Simulation summary

We ran r2SCAN meta-GGA on a neutral missing Se atom (v_Se) in Zn4S2SeTe (space group No. 25) (32-atom simulation cell) and found that its average outward movement of the atoms coordinating the defect site is -0.114 angstrom and its largest displacement magnitude among host-lattice atoms is 0.670 angstrom.